Relaxed structures from a DFT study of B on Si's site next to interstitial C in SiC (P63mc)

They can include metastable forms and reference structures, such as a clean host or a free molecule. Learned potentials proposed many of the starting structures, and made any amorphous part.

A periodic cell (BC201Si199, charge +1), relaxed in r2SCAN:
401
Lattice="15.3893 0 0 -7.6947 13.3275 0 0 0 20.1545" pbc="T T T"
Si 3.062 -0.001 0.015
Si 6.146 0.003 0.001
Si 4.604 2.669 0.003
Si 3.068 5.336 0
Si 6.145 5.337 0
Si 4.608 8.003 0
Si 7.686 8.006 0.003
Si 10.765 8.004 0.001
Si -6.162 10.677 0.015
Si -3.082 10.665 0.003
C 6.141 0.004 1.892
C 9.214 0.01 1.881
C 12.274 0.022 1.857
C 15.364 0.015 1.887
C 1.524 2.668 1.889
C 4.599 2.667 1.896
C 7.676 2.674 1.887
C 10.745 2.681 1.876
C 13.812 2.687 1.857
C -0.01 5.335 1.885
C 3.065 5.334 1.892
C 6.142 5.339 1.891
C 9.217 5.343 1.887
C 12.293 5.343 1.881
C -1.545 8 1.889
C 1.533 8 1.888
C 4.608 8.006 1.892
C 7.685 8.012 1.896
C 10.762 8.008 1.892
C -6.164 10.687 1.926
C -3.083 10.665 1.897
C -0.006 10.666 1.889
C 3.069 10.669 1.885
C 6.146 10.674 1.889
C -4.643 13.322 1.926
Si -0.045 1.81 2.459
Si 3.063 1.775 2.528
Si 6.142 1.781 2.52
Si 9.213 1.786 2.513
Si 12.277 1.797 2.494
Si 1.525 4.445 2.518
Si 4.605 4.446 2.52
Si -1.559 4.46 2.504
Si 7.681 4.45 2.518
Si 10.754 4.456 2.513
Si -3.087 7.117 2.517
Si -0.005 7.111 2.517
Si 3.07 7.112 2.519
Si 6.147 7.117 2.52
Si 9.223 7.118 2.52
Si -4.62 9.78 2.527
Si -1.54 9.774 2.52
Si 1.534 9.776 2.517
Si 4.608 9.785 2.518
Si 7.689 9.787 2.528
Si -3.084 12.439 2.527
Si -0.012 12.443 2.517
Si 3.052 12.448 2.504
Si 6.105 12.462 2.459
Si -6.197 12.463 2.572
C -0.122 1.799 4.343
C 6.076 12.534 4.343
C 3.061 1.752 4.428
C 6.143 1.777 4.418
C 9.211 1.784 4.41
C 12.263 1.805 4.394
C 1.52 4.413 4.416
C 4.607 4.44 4.417
C 7.683 4.449 4.415
C -1.562 4.472 4.401
C 10.755 4.458 4.41
C -3.079 7.114 4.414
C 0.003 7.104 4.414
C 3.078 7.108 4.416
C 6.153 7.118 4.417
C 9.228 7.119 4.418
C -4.597 9.764 4.424
C -1.528 9.768 4.417
C 1.544 9.773 4.414
C 4.633 9.805 4.416
C 7.708 9.8 4.428
C -3.06 12.427 4.424
C -0.006 12.437 4.414
C 3.041 12.445 4.401
B 14.862 0.305 4.618
C -6.133 12.426 4.612
Si 6.169 0.002 5.045
Si 9.215 0.007 5.035
Si 12.237 0.034 5.01
Si 1.5 2.621 5.031
Si 4.609 2.666 5.044
Si 7.681 2.672 5.039
Si 10.739 2.685 5.03
Si 13.784 2.713 5.01
Si -0.008 5.328 5.035
Si 3.067 5.322 5.038
Si 6.147 5.336 5.039
Si 9.221 5.34 5.039
Si 12.296 5.344 5.035
Si -1.534 7.991 5.039
Si 1.54 7.996 5.038
Si 4.619 8.011 5.038
Si 7.69 8.003 5.044
Si 10.778 7.985 5.045
Si -3.056 10.65 5.05
Si 0.007 10.66 5.039
Si 3.077 10.671 5.034
Si 6.175 10.718 5.031
Si 3.163 0.002 5.102
Si 9.275 10.588 5.102
C -7.179 13.03 5.441
C 9.247 0 6.924
C 1.537 2.633 6.924
C -1.528 2.656 6.896
C 4.622 2.66 6.933
C 7.696 2.666 6.928
C 10.772 2.666 6.92
C -3.071 5.319 6.924
C 0.005 5.32 6.923
C 3.077 5.324 6.926
C 6.156 5.331 6.928
C 9.234 5.33 6.928
C -4.6 7.976 6.934
C -1.528 7.987 6.928
C 1.546 7.993 6.927
C 4.622 8.001 6.926
C 7.702 7.995 6.933
C -3.054 10.649 6.936
C 0.014 10.658 6.928
C 3.09 10.664 6.923
C 6.183 10.68 6.925
C -7.516 13.224 6.864
C -1.513 13.323 6.934
C 4.631 13.323 6.896
C -6.112 10.611 6.968
C -4.551 13.315 6.968
Si 13.888 0.867 7.483
Si 1.638 0.882 7.6
Si 4.665 0.89 7.585
Si 7.713 0.889 7.563
Si 10.785 0.891 7.552
Si 0.006 3.544 7.552
Si 3.082 3.549 7.557
Si 12.315 3.542 7.552
Si 6.16 3.556 7.562
Si 9.235 3.553 7.559
Si -1.532 6.209 7.558
Si 1.542 6.215 7.558
Si 4.619 6.219 7.558
Si 7.695 6.215 7.562
Si 10.781 6.203 7.563
Si 9.256 8.843 7.585
Si -3.062 8.869 7.566
Si 0.009 8.88 7.56
Si 3.083 8.885 7.558
Si 6.163 8.884 7.557
Si -4.577 11.528 7.587
Si -1.518 11.545 7.566
Si 7.75 11.468 7.6
Si 1.551 11.55 7.558
Si 4.629 11.55 7.552
C 10.789 0.884 9.445
C 13.889 0.866 9.397
C 0.01 3.546 9.445
C 12.323 3.542 9.445
C 4.629 11.545 9.445
C 1.562 0.88 9.468
C 4.638 0.887 9.471
C 7.708 0.887 9.456
C 3.084 3.548 9.452
C 6.162 3.553 9.456
C 9.241 3.55 9.453
C -1.532 6.212 9.452
C 1.544 6.215 9.452
C 4.621 6.217 9.452
C 7.699 6.215 9.456
C 10.781 6.209 9.456
C -3.069 8.876 9.46
C 0.007 8.881 9.454
C 3.084 8.883 9.452
C 6.164 8.883 9.452
C 9.246 8.868 9.47
C -4.6 11.541 9.472
C -1.527 11.547 9.46
C 1.549 11.548 9.452
C 7.714 11.535 9.468
Si -1.524 2.651 10.056
Si 1.549 2.666 10.083
Si 4.627 2.666 10.085
Si 7.702 2.664 10.08
Si 10.781 2.661 10.073
Si -3.069 5.321 10.076
Si 0.007 5.326 10.075
Si 3.083 5.329 10.077
Si 6.159 5.329 10.08
Si 9.239 5.326 10.08
Si -4.604 7.983 10.088
Si -1.529 7.989 10.08
Si 1.545 7.993 10.077
Si 4.621 7.994 10.077
Si 7.699 7.988 10.085
Si -6.135 10.645 10.095
Si -3.06 10.652 10.089
Si 0.011 10.657 10.08
Si 3.086 10.659 10.075
Si 6.16 10.654 10.083
Si -7.675 13.317 10.077
Si -4.591 13.318 10.095
Si -1.52 13.323 10.088
Si 1.552 13.325 10.076
Si 4.637 13.322 10.056
C 12.325 -0.001 11.949
C -1.532 2.654 11.949
C 1.545 2.662 11.967
C 4.621 2.665 11.971
C 7.699 2.664 11.967
C 10.778 2.663 11.961
C -3.072 5.325 11.963
C 0.005 5.326 11.963
C 3.082 5.328 11.966
C 6.158 5.329 11.968
C 9.237 5.328 11.967
C -4.609 7.99 11.973
C -1.532 7.992 11.968
C 1.544 7.993 11.965
C 4.622 7.994 11.966
C 7.698 7.993 11.971
C -6.147 10.656 11.976
C -3.069 10.657 11.974
C 0.007 10.659 11.968
C 3.085 10.66 11.963
C 6.162 10.659 11.967
C -7.686 13.323 11.961
C -4.607 13.323 11.976
C -1.53 13.324 11.973
C 1.547 13.326 11.963
Si 0.005 1.773 12.594
Si 3.084 1.775 12.602
Si 6.161 1.775 12.601
Si 9.238 1.776 12.595
Si 12.317 1.774 12.588
Si -1.534 4.435 12.589
Si 1.544 4.441 12.598
Si 4.62 4.442 12.601
Si 7.697 4.441 12.599
Si 10.776 4.44 12.595
Si -3.071 7.102 12.599
Si 0.005 7.104 12.597
Si 3.082 7.106 12.597
Si 6.158 7.106 12.601
Si 9.238 7.104 12.601
Si -4.608 9.767 12.605
Si -1.53 9.769 12.602
Si 1.545 9.771 12.597
Si 4.621 9.771 12.598
Si 7.699 9.769 12.602
Si -6.148 12.435 12.602
Si -3.068 12.434 12.605
Si 0.008 12.436 12.599
Si 3.087 12.439 12.589
Si 6.162 12.437 12.594
C 0.001 1.776 14.489
C 3.079 1.776 14.496
C 6.155 1.777 14.495
C 9.233 1.777 14.489
C 12.312 1.777 14.484
C -1.538 4.44 14.485
C 1.54 4.442 14.492
C 4.617 4.442 14.495
C 7.694 4.443 14.493
C 10.772 4.443 14.489
C -3.077 7.107 14.493
C 0.001 7.107 14.491
C 3.079 7.107 14.492
C 6.156 7.108 14.495
C 9.234 7.109 14.495
C -4.615 9.773 14.498
C -1.537 9.772 14.496
C 1.541 9.773 14.491
C 4.618 9.773 14.492
C 7.696 9.774 14.495
C -6.154 12.438 14.495
C -3.076 12.438 14.498
C 0.001 12.438 14.493
C 3.081 12.44 14.485
C 6.157 12.439 14.489
Si 0 0 15.114
Si 3.079 -0.001 15.119
Si 6.156 0 15.119
Si 9.234 0.001 15.111
Si 12.311 0.001 15.11
Si -1.54 2.665 15.11
Si 1.539 2.665 15.115
Si 4.617 2.665 15.119
Si 7.694 2.666 15.115
Si 10.771 2.666 15.108
Si -3.078 5.331 15.111
Si 0 5.33 15.112
Si 3.078 5.331 15.116
Si 6.155 5.331 15.118
Si 9.233 5.331 15.115
Si -4.616 7.996 15.119
Si -1.538 7.996 15.116
Si 1.539 7.996 15.115
Si 4.617 7.997 15.116
Si 7.695 7.997 15.119
Si -6.154 10.662 15.119
Si -3.076 10.661 15.121
Si 0.001 10.662 15.116
Si 3.078 10.663 15.112
Si 6.156 10.663 15.115
C 3.074 0.001 17.009
C 6.15 0.002 17.009
C 9.227 0.002 17
C 12.306 0.004 16.999
C 15.386 0.002 17.004
C 1.535 2.667 17.005
C 4.612 2.666 17.009
C 7.688 2.668 17.004
C 10.765 2.67 16.996
C 13.845 2.669 16.999
C -0.004 5.333 17.002
C 3.074 5.333 17.006
C 6.151 5.334 17.008
C 9.228 5.335 17.004
C 12.307 5.335 17
C -1.542 7.999 17.006
C 1.536 7.999 17.004
C 4.613 7.999 17.006
C 7.692 8.001 17.009
C 10.768 8.001 17.009
C -6.158 10.665 17.009
C -3.081 10.664 17.01
C -0.004 10.664 17.006
C 3.074 10.665 17.002
C 6.153 10.665 17.005
Si 1.535 0.89 17.634
Si 4.61 0.889 17.641
Si 7.688 0.892 17.633
Si 10.763 0.894 17.624
Si 13.845 0.892 17.626
Si -0.005 3.557 17.629
Si 3.073 3.557 17.635
Si 6.149 3.557 17.636
Si 9.226 3.559 17.63
Si 12.302 3.559 17.624
Si -1.544 6.222 17.632
Si 1.534 6.222 17.633
Si 4.611 6.223 17.636
Si 7.689 6.224 17.636
Si 10.766 6.224 17.633
Si -3.081 8.887 17.637
Si -0.004 8.887 17.634
Si 3.073 8.888 17.633
Si 6.151 8.888 17.635
Si 9.229 8.891 17.641
Si -4.621 11.553 17.641
Si -1.542 11.553 17.637
Si 1.535 11.554 17.632
Si 4.612 11.554 17.629
Si 7.691 11.553 17.634
C 1.532 0.891 19.534
C 4.602 0.889 19.544
C 7.681 0.894 19.529
C 10.755 0.899 19.516
C 13.84 0.895 19.523
C -0.01 3.558 19.526
C 3.068 3.558 19.533
C 6.142 3.559 19.534
C 9.218 3.563 19.526
C 12.293 3.564 19.516
C -1.548 6.224 19.528
C 1.531 6.223 19.53
C 4.607 6.225 19.534
C 7.684 6.229 19.534
C 10.761 6.228 19.529
C -3.084 8.89 19.535
C -0.006 8.889 19.531
C 3.071 8.89 19.53
C 6.147 8.892 19.533
C 9.226 8.898 19.544
C -4.624 11.555 19.542
C -1.546 11.554 19.535
C 1.531 11.556 19.528
C 4.608 11.557 19.526
C 7.689 11.556 19.534
Si 9.22 0.007 20.145
Si 12.29 0.013 20.129
Si 15.381 0.005 20.141
Si 1.529 2.671 20.147
Si 10.754 2.676 20.14
Si 13.829 2.678 20.129
Si -0.009 5.336 20.148
Si 12.298 5.339 20.145
Si 3.069 10.667 20.148
Si 6.147 10.668 20.147
Si 7.681 2.672 20.151
Si 9.221 5.34 20.151
Si -1.545 8 20.152
Si 1.532 8.001 20.152
Si -0.006 10.666 20.152

A periodic cell (BC201Si199, net moment 1 μB), relaxed in r2SCAN:
401
Lattice="15.3893 0 0 -7.6947 13.3275 0 0 0 20.1545" pbc="T T T"
Si 1.53 2.656 0
Si 7.689 2.662 -0.002
Si 10.765 2.657 -0.001
Si 13.84 2.654 0.004
Si 9.222 5.329 -0.001
Si 12.299 5.324 0
Si 7.676 8 0.01
Si 10.757 7.994 0.004
Si -3.091 10.66 0
Si 9.224 10.657 0.019
Si -4.621 13.325 0.003
Si 4.61 13.31 0.01
Si 7.685 13.322 0.019
Si 6.112 10.637 0.085
C 4.473 7.977 1.797
C 2.989 10.548 1.797
C 0.02 0.021 1.904
C 3.086 0.005 1.893
C 6.159 0 1.886
C 1.538 2.663 1.889
C 4.618 2.669 1.886
C 7.693 2.665 1.887
C 10.768 2.655 1.888
C 13.842 2.652 1.894
C -0.021 5.313 1.886
C 3.053 5.305 1.878
C 9.222 5.333 1.888
C 12.298 5.323 1.889
C 6.132 5.363 1.883
C -1.566 7.988 1.886
C 1.478 7.962 1.869
C 7.674 8.02 1.9
C 10.756 7.996 1.894
C -6.128 10.67 1.904
C -3.081 10.662 1.889
C -0.035 10.654 1.878
C 1.554 13.292 1.883
C 4.626 13.299 1.9
B 4.115 9.484 2.108
C 6.211 10.694 2.066
Si 0.007 1.787 2.527
Si 3.081 1.782 2.52
Si 6.156 1.778 2.516
Si 9.236 1.758 2.514
Si 12.303 1.76 2.523
Si -1.554 4.43 2.52
Si 1.525 4.432 2.517
Si 4.608 4.449 2.512
Si 10.761 4.436 2.519
Si 7.679 4.455 2.514
Si -3.097 7.101 2.52
Si -0.037 7.087 2.513
Si 3.009 7.072 2.488
Si 9.215 7.11 2.523
Si 6.102 7.169 2.502
Si 1.473 9.732 2.488
Si -4.605 9.775 2.527
Si -1.556 9.767 2.517
Si -6.14 12.448 2.533
Si -3.072 12.44 2.52
Si 0 12.429 2.512
Si 3.103 12.362 2.502
Si 7.752 9.785 2.572
Si 6.194 12.484 2.572
C 5.145 10.078 2.958
C 0.015 1.797 4.424
C 3.087 1.787 4.417
C 6.161 1.781 4.412
C 9.239 1.774 4.41
C 12.317 1.779 4.418
C -1.539 4.444 4.416
C 7.694 4.449 4.41
C 10.772 4.442 4.415
C 1.546 4.456 4.413
C 4.62 4.452 4.409
C -3.076 7.107 4.416
C 0.002 7.109 4.41
C 3.093 7.131 4.389
C 6.164 7.127 4.398
C 9.237 7.112 4.418
C -4.592 9.777 4.424
C -1.524 9.773 4.413
C 1.566 9.776 4.389
C 4.784 9.87 4.421
C -3.065 12.443 4.417
C 0.01 12.438 4.409
C 3.098 12.437 4.398
C -6.136 12.451 4.429
C 7.75 9.789 4.457
C 6.197 12.479 4.457
Si 3.096 0.011 5.044
Si 6.168 0.003 5.035
Si 12.327 0.006 5.045
Si -1.533 2.671 5.042
Si 1.552 2.682 5.042
Si 4.625 2.675 5.035
Si 7.7 2.669 5.032
Si 10.776 2.665 5.037
Si -3.078 5.331 5.038
Si 0.002 5.335 5.037
Si 3.088 5.349 5.029
Si 6.158 5.345 5.026
Si 9.235 5.334 5.037
Si -4.61 7.999 5.042
Si -1.535 7.997 5.037
Si 1.548 8.002 5.024
Si 4.651 8.03 5.01
Si 7.707 8.008 5.045
Si -3.058 10.666 5.042
Si 0.021 10.662 5.029
Si 3.124 10.675 5.01
Si 1.552 13.323 5.026
Si 0.032 0.03 5.062
Si -6.114 10.675 5.062
Si 6.255 10.72 5.125
C 0.023 0.016 6.948
C 3.094 0.01 6.934
C 6.168 0.005 6.925
C 9.247 0.001 6.919
C 12.321 0.006 6.934
C -1.532 2.67 6.931
C 1.552 2.677 6.931
C 4.627 2.675 6.925
C 7.703 2.671 6.923
C 10.779 2.668 6.927
C -3.074 5.334 6.928
C 0.005 5.336 6.926
C 3.087 5.345 6.92
C 6.163 5.343 6.919
C 9.239 5.335 6.927
C -4.609 8.001 6.931
C -1.532 7.999 6.926
C 1.549 8.002 6.916
C 4.63 8.021 6.908
C 7.704 8.003 6.934
C -6.131 10.675 6.948
C -3.061 10.667 6.931
C 0.016 10.664 6.92
C 3.106 10.662 6.908
C 6.2 10.688 6.984
Si 4.626 6.236 7.545
Si 3.088 8.891 7.548
Si 1.557 11.551 7.545
Si 1.558 0.903 7.569
Si 4.631 0.897 7.559
Si 7.707 0.892 7.552
Si 10.781 0.892 7.558
Si 13.863 0.895 7.565
Si 0.008 3.56 7.559
Si 3.089 3.566 7.556
Si 6.164 3.563 7.552
Si 9.24 3.558 7.556
Si 12.317 3.557 7.559
Si -1.534 6.223 7.557
Si 1.545 6.227 7.552
Si 7.702 6.226 7.558
Si 10.778 6.223 7.559
Si -3.069 8.889 7.559
Si 0.009 8.888 7.552
Si 6.172 8.897 7.566
Si 9.245 8.893 7.565
Si -4.595 11.56 7.569
Si -1.523 11.555 7.556
Si 4.635 11.559 7.566
Si 7.73 11.571 7.593
C 7.703 0.891 9.449
C 6.162 3.56 9.449
C 1.543 6.223 9.448
C 4.623 6.228 9.445
C 0.005 8.887 9.448
C 3.084 8.889 9.446
C 1.549 11.552 9.445
C 1.55 0.896 9.463
C 4.626 0.894 9.454
C 10.779 0.891 9.454
C 13.858 0.891 9.46
C 0.005 3.557 9.455
C 3.085 3.561 9.452
C 9.239 3.557 9.453
C 12.316 3.556 9.455
C -1.536 6.222 9.452
C 7.7 6.224 9.454
C 10.777 6.223 9.455
C -3.073 8.889 9.455
C 6.162 8.889 9.459
C 9.24 8.891 9.46
C -4.605 11.557 9.463
C -1.529 11.554 9.452
C 4.624 11.555 9.459
C 7.712 11.561 9.478
Si 0.01 0.009 10.089
Si 3.088 0.006 10.083
Si 6.164 0.003 10.075
Si 9.24 0.001 10.073
Si 12.317 0.004 10.081
Si -1.534 2.669 10.08
Si 1.546 2.672 10.08
Si 4.623 2.671 10.075
Si 7.7 2.669 10.073
Si 10.777 2.668 10.077
Si -3.074 5.333 10.077
Si 0.004 5.334 10.074
Si 3.083 5.338 10.071
Si 6.16 5.336 10.073
Si 9.238 5.334 10.077
Si -4.612 8 10.08
Si -1.535 7.999 10.074
Si 1.544 8 10.071
Si 4.621 8.002 10.075
Si 7.7 8 10.081
Si -6.143 10.667 10.089
Si -3.069 10.665 10.08
Si 0.008 10.664 10.071
Si 3.084 10.664 10.075
Si 6.165 10.668 10.083
C 0.003 0.003 11.976
C 3.08 0.002 11.971
C 6.158 0.001 11.964
C 9.235 0 11.962
C 12.314 0.001 11.969
C -1.538 2.666 11.969
C 1.54 2.667 11.969
C 4.618 2.667 11.964
C 7.695 2.666 11.962
C 10.774 2.666 11.966
C -3.078 5.331 11.966
C 0 5.331 11.963
C 3.079 5.333 11.961
C 6.156 5.333 11.962
C 9.235 5.332 11.966
C -4.616 7.998 11.969
C -1.539 7.997 11.963
C 1.539 7.997 11.961
C 4.618 7.998 11.964
C 7.696 7.999 11.969
C -6.152 10.663 11.976
C -3.076 10.663 11.969
C 0.002 10.662 11.961
C 3.08 10.662 11.964
C 6.159 10.664 11.971
Si 0.001 1.778 12.603
Si 3.079 1.779 12.598
Si 6.157 1.778 12.594
Si 9.234 1.777 12.593
Si 12.312 1.777 12.599
Si -1.54 4.442 12.597
Si 1.539 4.444 12.594
Si 4.617 4.444 12.593
Si 7.695 4.443 12.593
Si 10.772 4.443 12.597
Si -3.079 7.108 12.597
Si -0.002 7.107 12.591
Si 3.078 7.109 12.592
Si 6.156 7.109 12.595
Si 9.233 7.109 12.599
Si -4.615 9.774 12.603
Si -1.538 9.773 12.594
Si 1.539 9.774 12.592
Si 4.618 9.775 12.597
Si 7.696 9.775 12.603
Si -6.154 12.44 12.605
Si -3.076 12.44 12.598
Si 0.001 12.439 12.593
Si 3.079 12.439 12.595
Si 6.157 12.44 12.603
C -0.004 1.773 14.499
C 3.075 1.776 14.494
C 6.153 1.776 14.49
C 9.23 1.776 14.488
C 12.307 1.773 14.496
C -1.545 4.438 14.492
C 1.533 4.439 14.489
C 4.613 4.441 14.488
C 7.692 4.44 14.488
C 10.768 4.44 14.493
C -3.085 7.105 14.492
C -0.009 7.103 14.485
C 3.073 7.105 14.487
C 6.153 7.106 14.49
C 9.228 7.107 14.496
C -4.623 9.773 14.499
C -1.545 9.77 14.489
C 1.534 9.771 14.487
C 4.613 9.772 14.492
C 7.69 9.773 14.499
C -6.159 12.437 14.5
C -3.081 12.438 14.494
C -0.003 12.437 14.488
C 3.074 12.438 14.49
C 6.152 12.436 14.499
Si 6.153 -0.001 15.113
Si 9.23 0 15.11
Si 1.534 2.662 15.116
Si 4.614 2.664 15.113
Si 7.691 2.664 15.113
Si 10.768 2.662 15.116
Si 13.845 2.661 15.119
Si -0.007 5.327 15.112
Si 3.071 5.327 15.107
Si 6.153 5.328 15.11
Si 9.228 5.329 15.116
Si 12.305 5.328 15.116
Si -1.547 7.993 15.112
Si 1.529 7.991 15.103
Si 4.613 7.993 15.11
Si 7.688 7.995 15.12
Si 10.766 7.995 15.119
Si -3.083 10.66 15.116
Si -0.007 10.659 15.107
Si 3.073 10.661 15.11
Si 6.15 10.659 15.123
Si 9.226 10.662 15.126
Si -4.62 13.326 15.119
Si 4.612 13.323 15.12
Si 7.69 13.322 15.126
C 9.226 0 16.997
C 1.53 2.658 17.005
C 4.611 2.662 17.002
C 7.689 2.663 17.003
C 10.765 2.66 17.006
C 13.841 2.657 17.008
C -0.012 5.322 17
C 3.066 5.322 16.993
C 6.151 5.326 16.997
C 9.225 5.328 17.006
C 12.301 5.326 17.005
C -1.553 7.991 17
C 1.519 7.985 16.986
C 4.607 7.989 16.997
C 7.682 7.996 17.012
C 10.76 7.993 17.008
C -3.089 10.659 17.005
C -0.015 10.657 16.993
C 3.066 10.658 16.997
C 6.144 10.655 17.016
C 9.219 10.661 17.02
C -4.623 13.324 17.008
C -1.545 13.325 17.002
C 4.609 13.318 17.012
C 7.686 13.316 17.02
Si 1.531 0.881 17.641
Si 4.611 0.885 17.635
Si 7.689 0.886 17.633
Si 10.766 0.882 17.637
Si 13.842 0.88 17.644
Si -0.009 3.546 17.635
Si 3.069 3.546 17.631
Si 12.303 3.548 17.637
Si 6.15 3.551 17.633
Si 9.227 3.55 17.636
Si -1.55 6.214 17.633
Si 1.526 6.209 17.624
Si 4.606 6.204 17.615
Si 7.685 6.218 17.637
Si 10.763 6.216 17.637
Si -3.09 8.882 17.635
Si -0.016 8.879 17.624
Si 3.055 8.872 17.603
Si 6.14 8.882 17.647
Si 9.222 8.882 17.644
Si -4.628 11.548 17.641
Si -1.551 11.548 17.631
Si 1.52 11.549 17.615
Si 4.606 11.539 17.647
Si 7.674 11.539 17.666
C 1.529 0.877 19.536
C 4.611 0.886 19.53
C 7.69 0.886 19.529
C 10.767 0.878 19.534
C 13.84 0.875 19.539
C -0.011 3.541 19.531
C 3.067 3.54 19.525
C 12.303 3.546 19.532
C 6.15 3.552 19.529
C 9.227 3.551 19.531
C -1.552 6.212 19.529
C 1.521 6.203 19.519
C 4.599 6.19 19.5
C 7.683 6.221 19.534
C 10.761 6.217 19.532
C -3.095 8.882 19.531
C -0.024 8.878 19.519
C 3.036 8.861 19.479
C 9.217 8.884 19.539
C -4.632 11.548 19.536
C -1.557 11.549 19.525
C 1.505 11.55 19.5
C 6.121 8.872 19.553
C 4.588 11.527 19.553
C 7.66 11.531 19.584
Si 3.061 5.314 20.142
Si 6.142 5.331 20.148
Si 1.506 7.978 20.134
Si 4.56 7.961 20.092
Si 3.018 10.631 20.092
Si -0.023 10.656 20.142
Si 1.532 13.316 20.148
Si 4.612 2.663 20.152
Si -0.016 5.318 20.151
Si -1.559 7.99 20.151
Si -1.544 13.325 20.152
